Calculated properties

## Ta2W3Ge2Si8 [Fmm2, orthorhombic], Bi_{Ge}, 25% Bi substitution
WC results
density of states within about 0.4 eV of the Fermi level: 0.258 states/eV per atom

## MoSiC2 [P-4m2, tetragonal], In_{Mo}, 1/8 substitution
DFT (r2SCAN) results
density of states within about 0.4 eV of the Fermi level: 0.566 states/eV per atom

## C11b NbSi2, Mo_{Nb}, 1/9 substitution
DFT (PBEsol) results
density of states within about 0.4 eV of the Fermi level: 0.317 states/eV per atom

## delafossite AuAlO2 [R-3m, rhombohedral]
RPBE results
remark: doubtful: the average over energy may be far from the value at the Fermi level itself, and can even change the other way
density of states within about 0.4 eV of the Fermi level: 0.010 states/eV per atom

## NbSnS2 [P63/mmc, hexagonal], P_{S}, 1/16 substitution
DFT (r2SCAN) results
remark: doubtful
density of states within about 0.4 eV of the Fermi level: 0.365 states/eV per atom

## SnGe5 [P3m1, trigonal], In_{Sn}, 1/4 substitution
DFT (PBE) results
density of states within about 0.4 eV of the Fermi level: 0.123 states/eV per atom

## 1T-TiSe2, neutral Cu_{i}, 27-atom simulation cell, -3.6% equibiaxial strain parallel to (0001)
PBE+D3(BJ) results
density of states within about 0.4 eV of the Fermi level: 0.379 states/eV per atom

## ZrNb3Si2C6 [P3m1], N substituting for C (site 5 of 6), 4.17% N
DFT (r2SCAN) results
density of states within about 0.4 eV of the Fermi level: 0.261 states/eV per atom

## Sn7C [P-43m, cubic]
r²SCAN+rVV10 results
density of states within about 0.4 eV of the Fermi level: 0.288 states/eV per atom

## Pb2Ge5Si5 [P3m1, trigonal]
DFT (PBE) results
density of states within about 0.4 eV of the Fermi level: 0.100 states/eV per atom

## Ta2Nb2C3 [R3m], Mo substituting for Nb (3-fold site), 1 in 8
r²SCAN+rVV10 results
density of states within about 0.4 eV of the Fermi level: 0.346 states/eV per atom

## TaAl5 [P6322, hexagonal], Hg_{Al} (site 2 of 3), 3.33% Hg substitution
r²SCAN+SOC results
density of states within about 0.4 eV of the Fermi level: 0.422 states/eV per atom

## NbWS2Se2 [P-6m2], neutral S vacancy, 24-atom cell
PBE+D3(BJ) results
density of states within about 0.4 eV of the Fermi level: 0.481 states/eV per atom

## Hf2ZrTa3N6 [P3m1, trigonal]
DFT (PBEsol) results
density of states within about 0.4 eV of the Fermi level: 0.296 states/eV per atom
shear modulus (Hill average): 175.7 GPa
Young's modulus (Hill average): 444.3 GPa
elastic constant C11: 578.2 GPa
elastic constant C12: 180.0 GPa
elastic constant C13: 181.6 GPa

## ZrMn4Al8 [I4/mmm, tetragonal]
DFT (LDA) results
density of states within about 0.4 eV of the Fermi level: 0.676 states/eV per atom

## HfTa2ZrSi4 [Pmm2, orthorhombic], biaxial ε∥ = +2% in (001) ∥ {10-10}_hex of the parent lattice
rev-vdW-DF2 results
density of states within about 0.4 eV of the Fermi level: 0.466 states/eV per atom

## IrO2 [P42/mnm, tetragonal], Cl_{O}, 1/16 substitution
DFT (PBEsol) results
density of states within about 0.4 eV of the Fermi level: 0.479 states/eV per atom

## Rh2NiPtPb8 [P422, tetragonal]
DFT (PBE) results
density of states within about 0.4 eV of the Fermi level: 0.628 states/eV per atom
shear modulus (Hill average): 25.01 GPa
Young's modulus (Hill average): 67.53 GPa
highest zone-centre vibration of the computed cell: 140.0 cm⁻¹
energy of mixing from RhPtPb4 and RhNiPb4 in the I422 structure: 0.867 meV/atom
Poisson's ratio (Hill average): 0.350

## B2 FeAl, neutral Al_{Fe}, 32 atoms per supercell
revPBE results
density of states within about 0.4 eV of the Fermi level: 0.990 states/eV per atom
spin polarisation near the Fermi level: -56.72 %
net spin moment of the cell: 8.549 μB
largest spin moment on one atom: 1.355 μB

## C14 ScOs2, Hf_{Sc}, 1/12 substitution
r²SCAN+SOC results
density of states within about 0.4 eV of the Fermi level: 0.827 states/eV per atom

## In2NAs [P3m1, trigonal], O_{N}, 1/9 substitution
DFT (PBEsol) results
density of states within about 0.4 eV of the Fermi level: 0.200 states/eV per atom

## TiMo3N4 [P-6m2, hexagonal]
DFT (r2SCAN) results
density of states within about 0.4 eV of the Fermi level: 0.428 states/eV per atom

## HfTaNbC3 [I4mm, tetragonal], Ti_{Nb}, 1/5 substitution
DFT (PBE) results
density of states within about 0.4 eV of the Fermi level: 0.309 states/eV per atom

## TiSiGe [C2/m, monoclinic]
DFT (LDA) results
density of states within about 0.4 eV of the Fermi level: 0.328 states/eV per atom

## Ga3In2Sb5 [R3m, rhombohedral], Ge_{Sb} (site 5 of 5), 20% Ge substitution
DFT (PBE) results
density of states within about 0.4 eV of the Fermi level: 0.250 states/eV per atom

## Ti2C [Fd-3m], neutral C interstitial, 24-atom cell
DFT (PBEsol) results
density of states within about 0.4 eV of the Fermi level: 0.513 states/eV per atom

## V2Si3C5 [P3m1], Sb substituting for Si (site 2 of 3), 1 in 12
DFT (LDA) results
density of states within about 0.4 eV of the Fermi level: 0.407 states/eV per atom
net spin moment of the cell: 0.000 μB
largest spin moment on one atom: 0.000 μB

## Be24HfMn [C2/m, monoclinic], Ge_{Be} (site 5 of 10), 1/24 substitution
DFT (PBEsol) results
density of states within about 0.4 eV of the Fermi level: 0.195 states/eV per atom
spin polarisation near the Fermi level: -0.67 %
net spin moment of the cell: 1.954 μB
largest spin moment on one atom: 2.256 μB

## theta-Al2Cu [I4/mcm, tetragonal], Pd_{Cu}, 1/8 substitution
SCAN results
density of states within about 0.4 eV of the Fermi level: 0.344 states/eV per atom

## HfIrSi2 [Pmn21, orthorhombic], Ga_{Si} (next to 3 Hf, 4 Ir and 3 Si), 1/16 substitution
DFT (PBE) results
density of states within about 0.4 eV of the Fermi level: 0.394 states/eV per atom

## NbSSe [R3m, rhombohedral], P_{S}, 8.33% P substitution
DFT (PBEsol) results
density of states within about 0.4 eV of the Fermi level: 0.566 states/eV per atom

## CuAl [P-6m2], Pb substituting for Cu, 1 in 18
DFT (PBE) results
density of states within about 0.4 eV of the Fermi level: 0.336 states/eV per atom